First-principles data

Crystal & Theory & W_sep [J m-2] & Minimum atom–atom distance between film and substrate [Å] & Interface dipole potential step ΔV [eV] \\
\hline
CuCl(110)/La2Hf2O7(110) junction & r2SCAN+rVV10 & 0.607 & 1.82 & 1.87 \\